Relaxed structures from a DFT study of interstitial O near the interface of amorphous SiO2 on amorphous InGaZnO4 (model 2)

They can include metastable forms and reference structures, such as a clean host or a free molecule. Learned potentials proposed many of the starting structures, and made any amorphous part.

A periodic cell (Ga20In20O151Si35Zn20), relaxed in HSE06:
246
Lattice="11 0 0 0 11 0 0 0 26.7144" pbc="T T T"
In 8.333 5.66 0.04
O 7.042 1.281 0.123
O 3.537 9.137 0.112
In 10.93 9.071 0.092
Zn 9.057 1.134 0.218
O 7.279 3.81 0.492
Zn 10.738 3.518 0.628
O 6.668 6.792 0.702
Zn 5.843 0.058 0.922
O 6.707 9.352 0.912
O 9.71 10.543 1.04
Ga 2.516 10.518 1.12
Zn 2.64 7.573 1.16
O 9.713 7.853 1.339
O 3.928 6.306 1.726
O 4.209 0.041 1.817
O 9.531 2.397 1.775
Zn 2.331 2.52 1.83
O 1.474 9.148 1.835
O 0.999 4.03 2.065
O 9.02 5.317 2.063
O 1.599 0.82 2.18
In 8.433 9.226 2.266
Zn 10.649 6.584 2.387
Zn 10.524 0.727 2.484
In 7.902 3.406 2.596
In 5.709 6.643 2.59
O 1.452 6.816 2.934
O 3.556 3.367 2.96
In 2.821 5.263 3.182
O 6.604 2.011 3.402
O 7.429 7.624 3.449
Ga 4.54 10.267 3.484
O 6.731 5.052 3.639
Ga 1.638 8.567 3.644
O 8.899 10.788 3.561
In 0.059 3.596 3.847
Ga 8.454 5.963 3.817
O 3.527 8.758 3.761
O 6.337 10.184 3.777
Zn 4.802 2.397 4.035
Zn 1.885 0.791 4.321
O 0.136 1.622 4.26
Ga 7.344 0.654 4.441
O 9.132 4.04 4.388
O 4.422 6.245 4.427
O 10.027 6.693 4.429
O 3.844 0.622 4.526
O 0.904 9.981 4.634
O 1.523 4.636 5.092
Zn 6.87 8.67 5.126
Zn 10.056 0.06 5.173
Ga 5.716 5.131 5.331
Ga 3.711 7.702 5.472
O 4.551 3.645 5.611
O 1.777 7.757 5.551
O 8.609 1.323 5.665
O 5.027 8.995 5.995
Ga 2.753 3.622 6.148
In 0.233 6.335 6.113
O 6.627 6.703 6.137
O 8.301 9.548 6.115
O 6.158 0.948 6.263
O 2.322 1.816 6.284
In 8.999 3.224 6.402
O 7.033 4.206 6.408
In 4.308 0.042 6.534
Ga 1.087 9.468 6.477
O 10.99 10.962 6.937
O 9.538 5.293 7.094
O 3.947 6.677 7.054
Zn 7.843 0.372 7.305
Zn 6.139 2.68 7.282
Ga 7.724 5.772 7.323
O 2.689 9.868 7.279
Ga 0.865 1.488 7.423
O 10.841 3.004 7.402
Zn 5.55 7.723 7.512
O 10.86 8.316 7.453
Ga 9.038 8.818 7.59
O 2.796 4.116 7.906
O 8.03 2.261 8.147
O 1.038 6.088 8.178
O 8.202 7.371 8.344
Ga 2.942 5.949 8.381
O 4.399 0.602 8.604
Zn 10.916 4.522 8.611
O 8.36 10.098 8.798
Zn 3.309 2.508 8.893
O 5.387 3.06 9.017
O 1.629 1.46 9.099
O 7.163 5.246 9.069
O 5.412 8.724 9.075
Ga 0.635 7.805 9.238
In 3.538 9.687 9.185
O 2.543 7.729 9.562
Ga 8.591 2.686 9.823
O 4.14 5.746 9.831
Ga 8.677 6.176 9.826
Ga 5.631 4.645 9.928
Zn 9.81 10.563 10.04
O 9.474 4.38 10.14
O 0.472 9.555 10.063
O 9.944 1.497 10.201
O 10.291 7.068 10.239
In 7.017 8.964 10.314
In 5.275 1.344 10.413
Ga 0.674 1.98 10.554
O 3.696 2.628 10.869
O 1.038 3.774 10.92
O 7.343 2.148 11.112
O 3.464 10.54 11.067
Ga 3.669 7.059 11.159
O 7.848 7.134 11.184
O 6.081 10.638 11.306
O 8.7 9.732 11.541
Ga 2.738 3.881 11.707
O 5.922 4.744 11.752
In 1.548 10.09 11.752
Zn 10.569 4.664 11.927
O 5.266 7.853 11.898
O 0.913 1.081 12.128
In 9.636 7.942 12.249
O 2.985 5.654 12.272
O 2.676 8.239 12.294
In 7.611 0.398 12.449
Zn 6.915 3.385 12.687
O 10.754 6.305 12.842
In 6.668 6.416 12.778
In 4.367 9.628 12.765
Zn 1.44 7.03 13.203
O 0.287 9.048 13.311
O 6.189 1.823 13.506
O 2.621 3.395 13.48
O 10.347 3.441 13.633
O 8.084 4.712 13.559
O 8.148 7.569 13.838
O 2.43 10.465 13.804
O 8.954 0.68 13.875
In 0.965 2.096 13.909
O 5.582 10.464 14.181
In 3.464 5.07 14.295
O 5.282 6.197 14.429
Si 1.125 9.839 14.489
Si 9.179 4.072 14.595
Si 5.616 0.969 14.766
O 0.156 0.048 15.007
O 2.175 6.493 15.104
Si 9.518 10.955 15.163
O 4.172 1.521 15.259
Si 8.168 8.082 15.369
O 8.974 9.464 15.362
O 8.312 3.002 15.455
O 4.037 8.219 15.619
Si 5.304 7.216 15.721
O 1.655 2.421 15.759
O 9.869 4.987 15.766
O 6.607 8.122 15.822
O 1.44 8.901 15.758
O 6.608 1.115 16.054
Si 2.532 7.764 16.062
Si 3.177 2.389 16.164
O 3.873 3.969 16.181
O 9.189 0.759 16.516
Si 7.987 1.829 16.507
O 8.874 7.202 16.504
O 5.093 6.204 16.966
Si 9.406 5.808 17.085
Si 4.653 4.73 17.444
O 2.572 7.532 17.642
O 3.204 1.934 17.702
O 5.918 3.876 17.873
O 8.238 5.04 17.894
O 7.961 2.397 18.017
O 10.552 6.14 18.177
O 0.801 0.771 18.444
Si 7.402 3.816 18.517
O 3.645 4.839 18.671
Si 2.07 1.752 18.829
Si 2.58 7.926 19.208
O 1.454 3.168 19.301
O 9.921 9.767 19.265
O 2.998 9.455 19.491
Si 10.893 0.048 19.586
Si 10.873 6.537 19.721
O 1.127 7.542 19.762
O 2.936 1.058 20.015
O 3.634 7.05 20.036
O 7.387 3.882 20.124
Si 3.824 5.466 20.161
O 9.949 1.129 20.354
O 9.713 7.42 20.448
O 0.187 5.15 20.516
Si 9.324 8.986 20.599
Si 2.576 10.589 20.576
Si 1.311 3.988 20.687
O 5.31 5.313 20.688
O 0.98 10.516 20.675
O 7.727 9.051 20.917
O 2.713 4.725 21.061
Si 6.553 4.55 21.343
Si 9.411 0.594 21.794
O 1.018 2.874 21.818
O 9.826 9.98 21.84
O 7.792 0.535 21.881
O 3.187 10.435 22.041
O 7.446 5.584 22.162
O 5.658 9.883 22.215
Si 7.253 10.006 22.167
O 5.931 3.437 22.311
O 10.041 1.542 22.936
Si 4.48 10.69 22.952
O 4.956 1.21 23.074
Si 0.467 2.276 23.205
O 9.647 4.966 23.407
O 8.893 7.404 23.4
Si 8.311 5.891 23.49
Si 5.379 2.662 23.577
O 7.78 9.688 23.669
O 1.353 1.188 24.037
O 0.515 3.499 24.247
O 0.91 6.069 24.226
O 4.012 3.273 24.252
Si 8.819 8.675 24.396
Si 10.805 4.909 24.509
O 2.961 7.9 24.5
O 4.17 10.222 24.463
O 6.521 2.705 24.734
O 7.551 5.599 24.854
O 10.202 9.264 24.889
Si 1.998 6.78 25.166
Si 3.994 8.863 25.314
O 5.473 8.208 25.443
O 3.227 5.72 25.592
Si 1.176 1.175 25.66
Si 3.546 3.214 25.784
O 8.074 8.148 25.764
O 10.246 4.927 26.05
O 10.802 1.83 26.194
O 2.675 4.548 26.201
O 2.45 2.099 26.284
O 1.437 10.713 26.278
Si 6.444 2.729 26.353
O 1.26 7.348 26.473
Si 6.657 8.147 26.523
O 4.845 2.876 26.702

A periodic cell (Ga20In20O151Si35Zn20, charge -2), relaxed in HSE06:
246
Lattice="11 0 0 0 11 0 0 0 26.7144" pbc="T T T"
O 6.582 1.041 0.192
Zn 8.848 1.574 0.195
O 1.564 6.908 0.189
O 6.889 6.761 0.327
Zn 10.759 3.712 0.698
Zn 5.475 10.606 0.666
O 6.813 9.253 0.853
O 9.568 10.923 0.878
Zn 2.989 7.842 1.245
Ga 2.47 10.718 1.219
O 9.992 8.265 1.29
O 7.056 4.494 1.434
Zn 0.07 6.729 1.718
Zn 2.418 2.708 1.84
O 9.466 2.679 1.811
O 4.211 6.489 1.779
O 1.647 9.216 1.803
O 4.144 0.078 1.915
O 1.167 4.202 1.956
O 1.568 1.038 2.155
In 6.188 6.282 2.241
In 8.489 9.408 2.22
Zn 10.474 1.032 2.421
O 9.81 5.549 2.655
O 3.634 3.527 3.013
In 7.965 3.556 3.003
O 1.479 6.916 3.091
In 2.992 5.482 3.184
O 7.644 7.724 3.318
O 8.981 10.96 3.532
O 6.657 2.122 3.649
Ga 4.583 10.335 3.561
In 0.071 3.985 3.742
Ga 1.671 8.681 3.659
O 3.544 8.843 3.824
O 6.391 10.24 3.816
O 6.975 5.303 3.955
Ga 8.751 6.265 4.014
Zn 4.835 2.499 4.109
O 0.188 1.926 4.176
Zn 1.902 0.999 4.326
Ga 7.399 0.688 4.531
O 3.873 0.72 4.569
O 4.388 6.277 4.581
O 0.967 10.134 4.614
O 9.25 4.143 4.69
Zn 6.911 8.65 5.049
Zn 10.197 0.345 5.093
O 1.509 4.799 5.208
Ga 5.761 5.274 5.426
O 9.66 7.056 5.366
Ga 3.722 7.777 5.509
O 1.791 7.9 5.645
O 8.673 1.406 5.741
O 4.601 3.728 5.7
O 5.035 9.083 6.011
Ga 2.779 3.744 6.144
O 8.207 9.642 6.123
O 2.323 1.943 6.257
In 0.334 6.411 6.292
O 6.629 6.847 6.262
O 6.195 1.011 6.35
O 7.045 4.321 6.546
Ga 1.12 9.573 6.475
In 4.36 0.093 6.558
In 9.061 3.316 6.589
O 0.033 0.079 6.892
O 3.938 6.832 7.168
Zn 7.896 0.421 7.32
Zn 6.157 2.758 7.32
O 2.697 10.011 7.327
Ga 0.923 1.578 7.426
Ga 7.731 5.883 7.411
Ga 9.084 8.827 7.461
O 10.883 3.062 7.613
O 9.508 5.319 7.615
Zn 5.556 7.877 7.551
O 10.931 8.454 7.572
O 2.84 4.154 7.935
O 8.034 2.313 8.226
O 1.115 6.166 8.305
Ga 3 5.962 8.422
O 8.188 7.545 8.461
O 4.432 0.668 8.653
O 8.49 10.164 8.749
Zn 0.027 4.565 8.844
Zn 3.382 2.537 8.888
O 1.703 1.464 9.093
O 5.451 3.078 9.112
O 5.42 8.829 9.147
O 7.111 5.4 9.167
In 3.525 9.785 9.22
Ga 0.679 7.895 9.303
O 2.6 7.836 9.684
Ga 8.749 6.173 9.828
Ga 8.606 2.722 9.886
O 4.098 5.71 9.924
Ga 5.645 4.677 9.991
Zn 9.944 10.593 9.96
In 7.22 8.969 10.116
O 0.601 9.63 10.132
O 9.957 1.523 10.222
O 10.341 7.11 10.285
O 9.392 4.39 10.373
In 5.266 1.339 10.494
Ga 0.694 2.033 10.479
O 1.003 3.862 10.812
O 3.681 2.673 10.889
O 3.525 10.663 11.129
O 7.387 2.114 11.183
Ga 3.622 7.119 11.177
O 7.888 7.151 11.216
O 6.172 10.576 11.303
O 8.822 9.75 11.471
Ga 2.704 3.976 11.624
O 5.921 4.702 11.841
O 5.248 7.751 11.903
In 1.608 10.179 11.866
O 0.902 1.144 12.041
Zn 10.513 4.593 12.063
O 2.883 5.744 12.259
In 9.631 7.93 12.264
In 7.757 0.372 12.369
O 2.726 8.39 12.426
In 4.598 9.608 12.592
Zn 6.895 3.318 12.763
In 6.654 6.403 12.76
O 10.735 6.287 12.888
Zn 1.407 7.099 13.159
O 0.235 9.058 13.346
O 6.166 1.685 13.448
O 2.585 3.458 13.401
O 10.371 3.228 13.641
O 8.082 4.473 13.773
In 1.142 1.965 13.893
O 8.112 7.452 13.877
O 2.02 10.854 13.985
In 3.427 5.097 14.248
O 8.375 10.907 14.187
O 5.229 10.43 14.299
O 5.237 6.196 14.465
Si 0.888 9.901 14.596
Si 5.472 0.95 14.719
Si 9.233 3.776 14.685
O 2.095 6.498 14.992
O 4.081 1.703 15.121
O 10.791 10.911 15.223
Si 9.235 10.5 15.438
O 8.526 2.583 15.547
Si 8.082 7.769 15.458
Si 5.228 7.239 15.739
O 3.948 8.213 15.653
O 1.611 2.545 15.766
O 9.95 4.696 15.846
O 6.537 8.146 15.807
O 1.395 8.914 15.768
O 9.157 8.918 15.757
Si 2.437 7.723 15.988
O 6.367 1.132 16.063
Si 3.14 2.485 16.144
O 3.818 4.06 16.216
O 8.386 6.588 16.499
Si 7.825 1.557 16.58
O 8.755 0.262 16.767
O 5.016 6.287 17.034
Si 9.405 5.518 17.122
Si 4.756 4.748 17.403
O 6.159 4 17.455
O 2.4 7.25 17.518
O 3.217 1.925 17.647
O 10.527 6.242 18.042
O 7.751 2.135 18.087
O 8.599 4.613 18.183
O 0.768 0.784 18.29
Si 7.367 3.634 18.477
Si 2.06 1.707 18.744
O 4.014 4.61 18.81
Si 2.551 7.767 19.03
O 2.93 9.33 19.093
O 9.809 9.802 19.107
O 1.479 3.117 19.272
Si 10.854 0.025 19.407
Si 10.831 6.519 19.618
O 1.163 7.412 19.749
O 3.702 6.982 19.825
O 2.891 0.895 19.881
O 6.928 3.74 20.002
Si 3.856 5.431 20.202
O 10.043 1.155 20.253
O 9.699 7.454 20.321
Si 2.527 10.373 20.272
O 0.056 5.084 20.362
O 0.938 10.328 20.392
Si 9.285 9.014 20.465
Si 1.234 3.988 20.614
O 7.699 9.1 20.806
O 2.581 4.817 20.959
O 5.154 5.338 21.11
Si 6.442 4.413 21.383
O 7.827 0.609 21.668
Si 9.45 0.618 21.671
O 3.157 9.924 21.661
O 9.838 9.999 21.689
O 0.981 2.931 21.801
O 7.6 5.377 21.919
Si 7.267 10.107 22.039
O 5.684 9.988 22.11
O 5.96 3.207 22.33
O 4.261 1.107 22.554
Si 4.27 10.495 22.665
O 10.065 1.515 22.855
O 8.74 7.531 23.141
Si 0.431 2.333 23.196
Si 5.016 2.327 23.281
Si 8.281 5.974 23.27
O 9.712 5.23 23.386
O 7.878 9.863 23.516
O 3.865 3.254 23.964
O 1.365 1.327 24.068
O 3.941 9.914 24.124
O 0.34 3.556 24.216
Si 8.911 8.787 24.169
O 5.929 1.659 24.426
O 7.338 5.664 24.5
O 0.986 6.026 24.517
Si 10.74 4.996 24.579
O 10.366 9.302 24.598
O 3.207 7.451 24.906
Si 4.124 8.75 25.237
O 5.697 8.37 25.258
Si 2.196 6.341 25.549
Si 3.656 3.501 25.55
O 8.287 8.36 25.596
Si 1.308 1.432 25.707
O 7.814 2.924 25.825
O 3.036 4.955 25.8
Si 6.345 2.237 25.892
O 10.033 4.986 26.055
O 2.627 2.368 26.206
O 10.984 2.057 26.332
O 5.102 3.272 26.256
In 7.861 4.994 26.347
Si 6.888 8.187 26.342
O 1.531 10.914 26.284
In 10.777 9.535 26.608
O 3.812 9.334 26.712

A periodic cell (Ga20In20O151Si35Zn20, charge -2), relaxed in HSE06:
246
Lattice="11 0 0 0 11 0 0 0 26.7144" pbc="T T T"
In 10.943 9.463 0.043
Zn 9.038 1.588 0.085
O 3.59 9.158 0.102
O 6.828 1.411 0.508
Zn 10.938 3.667 0.654
O 6.794 6.626 0.652
O 6.802 9.278 0.904
Zn 5.868 10.92 0.925
O 9.669 10.929 0.881
O 6.912 3.928 1.095
Ga 2.617 10.632 1.125
Zn 2.722 7.729 1.231
O 9.944 8.243 1.356
O 3.811 6.252 1.649
Zn 10.904 6.629 1.618
Zn 2.657 2.701 1.73
In 5.53 5.291 1.781
O 1.496 9.318 1.776
O 4.261 0.012 1.874
O 9.718 2.678 1.891
O 9.266 5.497 1.958
O 1.757 1.056 2.092
O 1.25 4.129 2.074
In 8.498 9.41 2.244
Zn 10.524 0.917 2.399
O 4.001 3.662 2.71
In 8.01 3.439 2.839
O 1.358 6.913 2.9
In 2.771 5.396 3.262
O 7.702 7.901 3.432
O 8.954 10.986 3.523
O 6.669 2.124 3.627
O 6.826 5.215 3.574
Ga 8.578 6.312 3.551
Ga 1.518 8.616 3.602
Ga 4.56 10.243 3.555
In 0.106 3.654 3.739
O 3.413 8.821 3.761
O 6.362 10.277 3.784
Zn 4.832 2.457 4.021
Zn 1.922 0.765 4.113
O 0.252 1.685 4.237
O 3.832 0.706 4.485
Ga 7.373 0.685 4.506
O 9.263 4.046 4.455
O 4.268 6.224 4.537
O 0.874 10.048 4.598
O 9.943 6.787 4.661
O 1.611 4.607 5.045
Zn 6.905 8.68 5.019
Zn 10.126 0.217 5.13
Ga 5.769 5.274 5.187
Ga 3.663 7.763 5.441
O 4.617 3.687 5.599
O 1.712 7.821 5.572
O 8.637 1.364 5.735
O 4.971 9.111 5.907
O 6.593 6.814 6.13
Ga 2.834 3.686 6.158
In 0.185 6.393 6.164
O 8.2 9.653 6.153
O 6.124 1.015 6.322
O 7.055 4.313 6.344
In 9.025 3.294 6.424
In 4.235 0.172 6.529
O 2.491 1.871 6.471
Ga 1.079 9.507 6.451
O 0.022 0.026 6.915
O 3.877 6.909 7.134
Zn 6.093 2.816 7.177
Zn 7.797 0.443 7.325
O 9.51 5.323 7.267
Ga 7.694 5.854 7.286
O 2.655 9.947 7.297
Ga 0.916 1.526 7.429
O 10.88 3.038 7.436
Zn 5.54 7.89 7.431
O 10.832 8.4 7.499
Ga 9.009 8.893 7.558
O 2.834 4.21 7.912
O 8.014 2.346 8.157
O 1.025 6.144 8.204
Ga 2.938 6.033 8.385
O 8.171 7.462 8.358
O 4.384 0.627 8.641
Zn 10.911 4.56 8.634
O 8.353 10.164 8.819
Zn 3.3 2.538 8.853
O 5.384 3.112 8.977
O 1.622 1.479 9.14
O 7.13 5.316 9.051
O 5.404 8.768 9.079
Ga 0.603 7.85 9.24
In 3.529 9.714 9.173
O 2.508 7.782 9.625
Ga 8.577 2.733 9.822
Ga 8.66 6.208 9.786
Ga 5.61 4.692 9.898
O 4.111 5.782 9.858
Zn 9.805 10.606 10.04
O 0.433 9.577 10.107
O 9.438 4.413 10.194
In 7.048 9.002 10.246
O 9.911 1.535 10.257
O 10.277 7.08 10.254
In 5.306 1.391 10.364
Ga 0.653 1.993 10.569
O 3.714 2.66 10.852
O 1.017 3.784 10.95
O 7.328 2.165 11.115
O 3.433 10.532 11.083
Ga 3.628 7.086 11.171
O 7.83 7.161 11.173
O 6.07 10.657 11.298
O 8.694 9.748 11.547
Ga 2.733 3.887 11.689
O 5.914 4.757 11.741
In 1.534 10.083 11.774
Zn 10.525 4.672 11.93
O 5.226 7.85 11.927
O 0.891 1.076 12.14
In 9.616 7.946 12.23
O 2.953 5.657 12.281
In 7.613 0.409 12.426
O 2.653 8.244 12.351
Zn 6.893 3.395 12.677
In 6.638 6.437 12.748
In 4.376 9.649 12.738
O 10.711 6.302 12.866
Zn 1.411 7.007 13.189
O 0.256 9.044 13.331
O 6.206 1.824 13.526
O 2.634 3.374 13.468
O 10.336 3.41 13.644
O 8.064 4.68 13.602
O 8.114 7.554 13.838
O 2.396 10.479 13.841
O 8.902 0.609 13.921
In 0.975 2.084 13.906
O 5.559 10.458 14.193
In 3.463 5.051 14.278
O 5.273 6.17 14.444
Si 1.102 9.819 14.509
Si 9.171 4.032 14.611
Si 5.614 0.963 14.766
O 0.129 0.013 15.054
O 2.143 6.444 15.079
O 4.167 1.524 15.242
Si 9.495 10.891 15.195
Si 8.13 8.036 15.375
O 8.987 9.386 15.415
O 8.338 2.956 15.498
O 3.999 8.176 15.646
Si 5.279 7.191 15.732
O 1.648 2.422 15.761
O 9.876 4.948 15.777
O 6.566 8.122 15.821
O 1.419 8.857 15.769
O 6.582 1.099 16.075
Si 2.493 7.699 16.05
Si 3.173 2.373 16.16
O 3.866 3.951 16.195
Si 7.976 1.778 16.531
O 8.764 7.105 16.513
O 9.15 0.681 16.553
O 5.081 6.185 16.989
Si 9.412 5.763 17.095
Si 4.688 4.69 17.441
O 2.516 7.368 17.615
O 3.202 1.865 17.682
O 5.998 3.863 17.773
O 8.34 4.954 17.99
O 7.963 2.323 18.052
O 10.584 6.187 18.127
O 0.775 0.722 18.4
Si 7.423 3.753 18.539
O 3.747 4.701 18.723
Si 2.06 1.676 18.802
Si 2.619 7.788 19.17
O 9.853 9.741 19.237
O 1.466 3.103 19.262
O 3.016 9.337 19.353
Si 10.877 10.982 19.543
Si 10.877 6.486 19.7
O 1.205 7.388 19.814
O 2.909 0.934 19.973
O 3.741 6.953 19.963
O 7.3 3.797 20.131
Si 3.828 5.366 20.205
O 10.016 1.084 20.372
O 0.08 5.045 20.431
O 9.743 7.396 20.422
O 0.98 10.342 20.547
Si 2.573 10.434 20.472
Si 1.249 3.932 20.636
Si 9.326 8.951 20.602
O 5.201 5.089 20.93
O 2.593 4.749 21.019
O 7.743 9.018 20.95
Si 6.548 4.383 21.448
Si 9.477 0.542 21.815
O 0.995 2.814 21.758
O 9.877 9.928 21.826
O 7.858 0.507 21.875
O 3.175 10.149 21.912
O 7.447 5.513 22.127
O 5.697 9.901 22.198
Si 7.288 9.997 22.199
O 6.15 3.184 22.431
O 4.594 1.131 22.928
Si 4.394 10.544 22.886
O 10.134 1.451 22.966
Si 0.515 2.281 23.2
O 9.635 5.027 23.414
O 8.853 7.427 23.352
Si 8.272 5.91 23.468
Si 5.269 2.448 23.568
O 7.826 9.702 23.693
O 1.504 1.315 24.047
O 4.015 3.404 24.023
O 0.506 3.558 24.155
O 0.951 6.097 24.26
O 4.094 9.932 24.335
Si 8.869 8.665 24.408
Si 10.816 4.962 24.484
O 7.456 5.638 24.792
O 3.142 7.481 24.8
O 10.286 9.261 24.822
O 6.115 2.079 24.862
Si 2.057 6.431 25.398
Si 4.076 8.684 25.366
O 5.589 8.147 25.505
Si 3.658 3.658 25.575
Si 1.432 1.431 25.683
O 2.826 5.02 25.757
O 8.191 8.131 25.779
O 8.152 3.129 25.926
O 10.343 5.018 26.047
O 2.706 2.424 26.206
O 1.647 10.929 26.248
O 0.089 2.052 26.276
Si 6.572 2.77 26.36
O 5.022 3.619 26.452
Si 6.793 8.03 26.573
In 8.279 5.213 26.651
O 1.322 7.061 26.688

A periodic cell (Ga20In20O151Si35Zn20, charge +2, net moment 2 μB), relaxed in HSE06:
246
Lattice="11 0 0 0 11 0 0 0 26.7144" pbc="T T T"
In 8.346 5.644 0.037
In 10.919 9.102 0.025
O 6.929 1.399 0.139
O 3.43 9.101 0.105
Zn 8.98 1.18 0.215
O 7.206 3.877 0.533
Zn 10.694 3.525 0.627
O 6.808 6.859 0.822
Zn 5.862 0.069 0.902
O 6.795 9.401 0.999
O 9.704 10.583 0.993
Ga 2.51 10.567 1.11
Zn 2.457 7.679 1.15
O 4.217 6.777 1.424
O 9.848 7.882 1.381
O 4.234 5.466 1.565
Zn 2.321 2.616 1.681
O 4.222 0.022 1.79
O 9.512 2.413 1.801
O 1.404 9.236 1.858
O 0.962 4.127 2.061
O 9.08 5.317 2.06
O 1.619 0.905 2.156
Zn 10.81 6.498 2.268
In 8.563 9.248 2.295
Zn 10.55 0.752 2.441
In 7.882 3.441 2.59
In 5.964 6.758 2.724
O 1.671 6.827 2.838
O 3.448 3.314 3.024
O 6.601 2.048 3.417
In 2.775 5.181 3.413
Ga 4.58 10.295 3.469
O 7.648 7.674 3.575
O 8.946 10.836 3.566
O 6.833 5.107 3.702
Ga 1.657 8.597 3.651
O 3.554 8.788 3.728
In 0.04 3.58 3.819
Ga 8.631 5.945 3.839
O 6.369 10.201 3.815
Zn 4.802 2.416 4.033
Zn 1.927 0.82 4.231
O 0.178 1.634 4.279
O 4.495 6.31 4.291
Ga 7.372 0.694 4.434
O 9.149 4.05 4.41
O 10.257 6.619 4.362
O 3.863 0.642 4.506
O 0.944 10.008 4.645
O 1.538 4.617 5.137
Zn 10.097 0.103 5.175
Zn 6.92 8.735 5.186
Ga 5.773 5.162 5.358
Ga 3.741 7.749 5.429
O 1.807 7.756 5.512
O 4.536 3.742 5.552
O 8.629 1.348 5.672
O 5.047 9.011 5.994
Ga 2.783 3.609 6.192
In 0.268 6.335 6.167
O 6.648 6.729 6.191
O 8.362 9.57 6.167
O 6.17 0.971 6.267
O 2.405 1.802 6.344
In 9.039 3.238 6.431
O 7.053 4.222 6.447
In 4.303 0.095 6.523
Ga 1.119 9.487 6.479
O 0.006 10.961 6.948
O 3.951 6.638 6.967
O 9.573 5.288 7.08
Zn 7.861 0.365 7.298
Zn 6.197 2.673 7.314
O 2.723 9.875 7.271
Ga 0.902 1.472 7.427
O 10.889 2.997 7.435
Ga 7.773 5.791 7.354
Zn 5.516 7.723 7.509
O 10.927 8.327 7.5
Ga 9.105 8.846 7.639
O 2.795 4.126 7.938
O 8.058 2.255 8.155
O 1.058 6.096 8.23
Ga 2.971 5.97 8.357
O 8.374 7.347 8.402
O 4.434 0.628 8.604
Zn 0.045 4.463 8.688
O 8.36 10.098 8.833
Zn 3.326 2.496 8.885
O 5.406 3.083 9.019
O 1.664 1.402 9.105
O 7.181 5.293 9.091
O 5.418 8.713 9.076
In 3.571 9.734 9.18
Ga 0.686 7.816 9.285
O 2.581 7.773 9.537
Ga 8.58 2.677 9.836
O 4.176 5.792 9.795
Ga 5.647 4.668 9.918
Ga 8.704 6.162 9.888
O 0.41 9.527 10.142
Zn 9.784 10.605 10.082
O 9.959 1.523 10.208
O 9.46 4.376 10.163
In 7.001 8.987 10.331
In 5.274 1.379 10.427
O 10.401 7.01 10.408
Ga 0.705 1.961 10.531
O 1.028 3.786 10.824
O 3.688 2.667 10.858
O 7.329 2.159 11.123
Ga 3.722 7.088 11.127
O 3.469 10.596 11.058
O 7.898 7.176 11.212
O 6.058 10.657 11.309
O 8.658 9.799 11.578
Ga 2.718 3.928 11.666
O 5.922 4.781 11.741
In 1.572 10.118 11.752
Zn 10.495 4.483 11.906
O 5.315 7.883 11.882
O 0.903 1.092 12.123
O 2.977 5.699 12.238
O 2.728 8.287 12.239
In 9.586 8.079 12.306
In 7.537 0.426 12.514
O 10.827 6.311 12.54
Zn 6.891 3.411 12.678
In 4.395 9.664 12.742
In 6.68 6.428 12.787
Zn 1.526 7.084 13.161
O 0.311 8.944 13.34
O 2.553 3.443 13.431
O 6.144 1.879 13.515
O 8.099 4.719 13.521
O 10.355 3.488 13.636
O 2.398 10.451 13.789
O 8.953 0.73 13.862
In 0.962 2.087 13.907
O 8.22 7.511 13.866
O 5.612 10.509 14.154
In 3.449 5.064 14.289
O 5.262 6.194 14.401
Si 1.111 9.821 14.504
Si 9.156 4.088 14.602
Si 5.59 1.008 14.776
O 0.129 0.035 14.967
O 2.132 6.521 15.034
O 4.126 1.516 15.243
Si 9.491 10.979 15.15
O 8.935 9.486 15.299
Si 8.163 8.088 15.386
O 8.313 3.012 15.454
O 4.012 8.201 15.604
O 1.63 2.451 15.74
O 9.826 5.058 15.73
Si 5.284 7.205 15.706
O 6.586 8.118 15.76
O 1.431 8.914 15.785
O 6.584 1.154 16.054
Si 2.508 7.754 16.061
Si 3.149 2.396 16.165
O 3.859 3.969 16.162
O 9.165 0.762 16.509
Si 7.973 1.845 16.519
O 8.856 7.252 16.552
O 5.085 6.191 16.944
Si 9.379 5.832 17.097
Si 4.64 4.723 17.441
O 2.544 7.471 17.626
O 3.162 1.93 17.689
O 5.906 3.868 17.859
O 8.211 5.047 17.88
O 7.963 2.412 18.021
O 10.544 6.13 18.166
O 0.751 0.753 18.408
Si 7.384 3.823 18.526
O 3.62 4.819 18.653
Si 2.014 1.738 18.808
Si 2.563 7.889 19.197
O 9.863 9.748 19.237
O 1.396 3.154 19.268
O 2.975 9.424 19.448
Si 10.85 0.019 19.554
Si 10.844 6.518 19.721
O 1.115 7.5 19.763
O 2.885 1.04 19.981
O 3.631 7.02 20.015
O 7.362 3.879 20.128
Si 3.777 5.431 20.156
O 9.92 1.106 20.334
O 9.678 7.402 20.43
O 0.115 5.12 20.508
Si 2.542 10.562 20.528
Si 9.279 8.966 20.579
O 0.946 10.47 20.623
Si 1.248 3.966 20.66
O 5.237 5.218 20.723
O 7.687 9.027 20.923
O 2.639 4.715 21.034
Si 6.477 4.443 21.365
Si 9.38 0.564 21.769
O 0.975 2.845 21.788
O 9.796 9.952 21.817
O 7.762 0.517 21.867
O 3.157 10.428 21.989
O 5.871 3.237 22.244
O 7.308 5.483 22.244
O 5.632 9.879 22.229
Si 7.224 9.993 22.169
O 10.019 1.487 22.924
Si 4.403 10.588 22.976
Si 0.43 2.243 23.169
O 4.845 1.092 23.341
O 9.56 4.962 23.414
O 8.798 7.383 23.391
Si 8.216 5.873 23.512
Si 5.285 2.61 23.586
O 7.774 9.694 23.678
O 1.346 1.21 24.041
O 3.93 3.347 24.157
O 0.424 3.457 24.22
O 0.911 5.975 24.235
Si 8.819 8.667 24.37
O 3.982 9.89 24.361
Si 10.742 4.875 24.476
O 6.421 2.785 24.745
O 3.179 7.366 24.792
O 10.243 9.215 24.822
O 7.484 5.632 24.906
Si 2.019 6.373 25.335
Si 3.984 8.655 25.375
O 5.534 8.237 25.594
Si 1.157 1.295 25.655
Si 3.436 3.527 25.675
O 8.144 8.191 25.805
O 2.755 4.981 25.878
O 10.214 4.905 26.036
O 10.747 1.86 26.209
O 2.333 2.4 26.248
O 1.471 10.844 26.29
Si 6.317 2.855 26.358
O 1.222 7.129 26.527
O 4.718 3.162 26.648
Si 6.756 8.199 26.608
